Calculated properties

* Pb2Na3Cl8 in P-1: DFT-r2SCAN E_f -1.5 eV per atom
* 4H-Ge in P63/mmc, Ru substituting for Ge (site 2 of 2), 1 in 32: rev-vdW-DF2 (remark: doubtful: it includes the strain energy of another functional's geometry) ΔE_sub 1.4 eV
* Ge3Si2 in C2/c, neutral missing Ge atom (site 3 of 3), 50 atoms per supercell: DFT-r2SCAN mean outward displacement of first-shell atoms from the defect site -0.253 Å, max. displacement of host atoms 0.345 Å
* TiV2Ag2S6 in C2/m: OFR2 (remark: doubtful: it includes the strain energy of another functional's geometry) E_f -0.9 eV per atom